rev-vdW-DF2 gives the band of the Si-C stretch of CH3 bonded to Si (mixed with the wag of SiH2 bonded to C and Si; one mode per cell) at the reacting site after the step SiH3CH3(g) → SiH2CH3* + H* (at an adatom and the nearest rest atom (bare Si and bare Si)) on clean Si(111)-2×2 with adatoms (1.5 nm² supercell) (remark: not checked against measurements; the product may have lower forms) an IIR per cell (E ⊥ surface) of 10 km/mol.
rev-vdW-DF2 predicts that the band of the antisymmetric N-C stretch of CH3 bonded to N (mixed with the rock of CH3 bonded to N; skeletal bend at Si bonded to two C, N and O; one mode per cell) at the reacting site after the step O-H* + SiMe2(NMe2)2 → O-SiMe2(NMe2)* + HNMe2 on α-cristobalite SiO2(101) with a single-silanol density of 4.9 nm⁻² (1.6 nm² supercell) (remark: not checked against measurements; the product may have lower forms) has an IIR per cell (E ⊥ surface) of 0.2 km/mol.